Calculated properties

Q: What does r2SCAN give for Hf₂Ni₆Ga in P3̄m1, #164?
A: The worst-axis ρ0λ is 19.0 ×10⁻¹⁶ Ω m².

Q: What does r²SCAN shifted to the HSE06 gap give for Nb2RuPdSn2 in I-42d?
A: The calculated absorption edge offset above Eg is 0.54 eV, the photon energy at which the direct absorption coefficient reaches 10 μm⁻¹ is 1.75 eV, the coefficient of direct absorption for 589 nm light is 67 per μm and the ideal solar conversion efficiency of a 0.5 micron thick PV cell without phonon-assisted absorption is 18.4 %.

Task: estimate the HSE06 result for NiFe₂(PO₄)₂ in P2₁/c, #14.
Answer: calculated energy gap 3.56 eV

Task: estimate the r2SCAN result for La₅NiGe₃ in P6₃/mcm, #193.
Answer: worst-axis ρ0λ 48.2 ×10⁻¹⁶ Ω m²

Q: What does r²SCAN+rVV10 give for C12H22IPSi in P21?
A: The closest C–H contact distance is 1.08 angstrom, the dNN(C–C) is 1.38 angstrom, the closest C–P contact distance is 1.78 angstrom, the closest Si–C contact distance is 1.87 angstrom and the closest H–I contact distance is 2.90 angstrom.

Task: estimate the HSE06 result for Sn₂Ge₄Te₇ in R3̄m, #166.
Answer: calculated energy gap 0.00 eV

Q: What does r2SCAN give for Ag₂CdSiS₄ in Pmn2₁, #31?
A: The stiffness coefficient c11 is 78.4 GPa, the stiffness coefficient c12 is 49.2 GPa, the stiffness coefficient c13 is 41.4 GPa, the stiffness coefficient c22 is 83.0 GPa, the stiffness coefficient c23 is 52.5 GPa and the stiffness coefficient c33 is 104 GPa.

Q: What does r2SCAN give for Sc3Ni2Zn in P4/mmm?
A: The Zn NQCC (absolute value) is 1.56 MHz and the highest-frequency Zn NQR line is 0.469 MHz.

Task: estimate the r²SCAN+rVV10 result for VWSe₂S₂ in P6̄m2, #187.
Answer: ⟨V_Bader⟩(V) 9.6 Å³, ⟨V_Bader⟩(W) 13.1 Å³, ⟨V_Bader⟩(Se) 24.8 Å³ and ⟨V_Bader⟩(S) 21.6 Å³

Task: estimate the r2SCAN result for ScCuAuIn in F-43m.
Answer: wavelength of the dip in R(λ) 390 nm and minimum reflectance of the dip 41 %

Q: What does r2SCAN give for CsAsIF₃ in C2/m, #12?
A: The energy above the hull (EAH) is 0.0 meV per atom, the crystal binding energy relative to isolated atoms is 3.40 eV/atom, the crystal density is 4.06 g/cm3 and the DFT+SOC formation energy is -2.151 eV/atom.

Task: estimate the r2SCAN result for ScZr₂AgN in P4/mmm, #123.
Answer: real part of the dielectric function at 633 nm 4.9 and imaginary part of the dielectric constant at a wavelength of 633 nm 16

Task: estimate the r2SCAN result for GdSc₃(BO₃)₄ in P1̄, #2.
Answer: VB effective density of states at 300 K 9.7e+19 cm⁻³, spacing between the uppermost valence band and the next one of like spin 0.00 eV and energy spacing ΔE between the α- and β-spin valence-band tops 0.10 eV

Task: estimate the r2SCAN result for Na₃Tl₃PdO₈ in R3̄m, #166.
Answer: calculated minimum direct band gap 1.42 eV and calculated electronic band gap Eg with SOC included 1.38 eV

Task: estimate the r2SCAN result for ZrFeCoSn in F4̄3m, #216.
Answer: calculated energy gap 0.00 eV

Task: estimate the r2SCAN result for Hf₃GeC₂ in P6₃/mmc, #194.
Answer: reflectance (λ = 450 nm) 49 %, reflectance (λ = 550 nm) 54 %, reflectance (λ = 633 nm) 54 % and reflectance (λ = 650 nm) 54 %